Calculated properties

compound & symmetry & system & theory & remark & result \\
\hline
monoclinic ZrO2 & P21/c & Sc-vacancy pair (ScZr–VO), ground-state structure at each charge state q & DD-r²SCAN & not checked against measurements & relaxation volume (charge state -1, electron reservoir at the VBM) -0.4 Å³; defect relaxation volume in charge state -1 at EF = E_CBM -0.8 Å³; biaxial strain coefficient of the formation energy ((001) plane, tensile strain positive) in charge state -1, Fermi energy at the valence-band maximum -42 meV/%; dE_f/dε (uniaxial stress ∥ [100], tensile ε > 0, q = -1, EF = E_VBM) -43 meV/% \\
theta-Al2O3 & - & F-Hf pair (FO–HfAl), ground-state structure at each charge state q & DD-r²SCAN & not checked against measurements & Ω_rel at q = 0 13.2 Å³; strain derivative of the formation energy in charge state 0 under tensile biaxial strain in the (001) plane -305 meV/%; dE_f/dε (uniaxial stress ∥ [100], tensile ε > 0, q = 0) -109 meV/% \\
A-La2O3 & - & Hf-Hf pair (HfLa–HfLa), ground-state structure at each charge state q & HSEsol & depends on the cell's size; not checked against measurements & relaxation volume (charge state +2, electron reservoir at the VBM) -4.8 Å³; defect relaxation volume in charge state +2 at EF = E_CBM -4.5 Å³; biaxial strain coefficient of the formation energy ((001) plane, tensile strain positive) in charge state +2, Fermi energy at the valence-band maximum 291 meV/%; strain derivative of the defect formation energy for uniaxial stress along [100] (tensile strain positive), charge state +2, EF at the VBM, minimum over defect orientations 48 meV/%; maximum strain derivative of the defect formation energy over orientations, uniaxial tension along [100], charge state +2, Fermi level at the VBM 65 meV/% \\
alpha-GaN & - & Be-Fe pair (BeGa–FeGa), ground-state structure at each charge state q & r2SCAN & not checked against measurements & Ω_rel at q = 0 -5.8 Å³; strain derivative of the formation energy in charge state 0 under tensile biaxial strain in the (001) plane 81 meV/%; strain sensitivity of the defect formation energy under [100] uniaxial tensile stress, signed minimum over orientations (q = 0) 25 meV/%; highest slope of formation energy vs. tensile strain among defect orientations, uniaxial stress along [100], charge 0 32 meV/% \\
c-In2O3 & - & N-Zn pair (NO–ZnIn), ground-state structure at each charge state q & DD-r²SCAN & not checked against measurements & relaxation volume (charge state +3, electron reservoir at the VBM) 10.1 Å³; defect relaxation volume in charge state +3 at EF = E_CBM 27.2 Å³ \\
cubic AlAs & - & Si-Te pair (SiAl–TeAs), ground-state structure at each charge state q & HSE06 & not checked against measurements & Ω_rel at q = 0 7.5 Å³; strain derivative of the formation energy in charge state 0 under tensile biaxial strain in the (001) plane -37 meV/%; strain sensitivity of the defect formation energy under [110] uniaxial tensile stress, signed minimum over orientations (q = 0) -34 meV/%; highest slope of formation energy vs. tensile strain among defect orientations, uniaxial stress along [110], charge 0 -3 meV/% \\
4H-SiC & P63mc & Ga-O pair (GaSi–OC), ground-state structure at each charge state q & HSE06 & not checked against measurements & Ω_rel at q = 0 5.0 Å³; strain derivative of the formation energy in charge state 0 under tensile biaxial strain in the (001) plane -150 meV/%; strain sensitivity of the defect formation energy under [100] uniaxial tensile stress, signed minimum over orientations (q = 0) -102 meV/%; highest slope of formation energy vs. tensile strain among defect orientations, uniaxial stress along [100], charge 0 -24 meV/% \\
cubic Sc2O3 & Ia-3 & Mg on Sc's site next to a vacancy of Sc, in the lowest form on its migration path & PBEsol & the pair may not be bound; a rival form or path lies close; not checked against measurements & relaxation volume (charge state -4, electron reservoir at the VBM) 11.4 Å³; defect relaxation volume in charge state -4 at EF = E_CBM 7.5 Å³ \\
monoclinic Ga2O3 & - & Fe-Si pair (FeGa–SiGa), ground-state structure at each charge state q & HSE06 & not checked against measurements & Ω_rel at q = 0 0.2 Å³ \\
zinc-blende InP & - & Zr-vacancy pair (ZrIn–VIn), in the most stable geometry along its diffusion pathway & HSE06 & the same calculation in r2SCAN missed its lab check & relaxation volume (charge state -2, electron reservoir at the VBM) -16.1 Å³; defect relaxation volume in charge state -2 at EF = E_CBM -44.5 Å³ \\
zinc-blende GaAs & F-43m & Cu-Ga pair (CuGa–GaAs), ground-state structure at each charge state q & HSE06 & - & relaxation volume (charge state -2, electron reservoir at the VBM) 2.1 Å³; defect relaxation volume in charge state -2 at EF = E_CBM -35.4 Å³; biaxial strain coefficient of the formation energy ((001) plane, tensile strain positive) in charge state -2, Fermi energy at the valence-band maximum -11 meV/%; strain derivative of the defect formation energy for uniaxial stress along [110] (tensile strain positive), charge state -2, EF at the VBM, minimum over defect orientations -48 meV/%; maximum strain derivative of the defect formation energy over orientations, uniaxial tension along [110], charge state -2, Fermi level at the VBM 37 meV/% \\
HfSiO4 & I41/amd & P-Ti pair (PSi–TiHf), ground-state structure at each charge state q & HSE06 & not checked against measurements & relaxation volume (charge state -1, electron reservoir at the VBM) 3.3 Å³; defect relaxation volume in charge state -1 at EF = E_CBM -0.6 Å³ \\
monoclinic HfO2 & - & Sc-Ta pair (ScHf–TaHf), ground-state structure at each charge state q & HSE06 & not checked against measurements & relaxation volume (charge state -1, electron reservoir at the VBM) -1.2 Å³; defect relaxation volume in charge state -1 at EF = E_CBM -1.2 Å³ \\
HfZrO4 & Pc & Sr on Hf's site next to a vacancy of O, an ordered alloy, in its lowest form at each charge & HSE06 & not checked against measurements & Ω_rel at q = 0 9.3 Å³; strain derivative of the formation energy in charge state 0 under tensile biaxial strain in the (001) plane -113 meV/%; dE_f/dε (uniaxial stress ∥ [100], tensile ε > 0, q = 0) -57 meV/% \\
W & Pm-3n & interstitial C, most stable site, C next to 5 W & r2SCAN & rough, from a coarse k-mesh & defect relaxation volume 7.3 Å³ \\
ZrSi2 & Cmcm & Cl interstitial (Cl_{i}), another low-energy configuration, substitutional Cl on the Si sublattice with the ejected Si left off-lattice, Cl with 2 Zr and 7 Si neighbors and 0.58 Å from the closest Si site of the perfect crystal & r2SCAN & rough, from a coarse k-mesh & defect relaxation volume 23.3 Å³ \\